According to DD-r²SCANH with spin-orbit coupling, Be3TeO6 in No. 148 has an excess of the smallest direct bandgap over the fundamental bandgap at the DD-r2SCANH level of 0.12 eV.

According to DD-r²SCANH, AlSi2ON3 in No. 176 has an excess of the smallest direct bandgap over the fundamental bandgap at the DD-r2SCANH level of 0.00 eV.

At the DD-r²SCANH with spin-orbit coupling level, rock salt CsH shows an excess of the smallest direct bandgap over the fundamental bandgap at the DD-r2SCANH level of 0.00 eV.

At the DD-r²SCANH with spin-orbit coupling level, Tl2Ba2Mg11Sb2F34 in P-1 shows an excess of the smallest direct bandgap over the fundamental bandgap at the DD-r2SCANH level of 0.06 eV.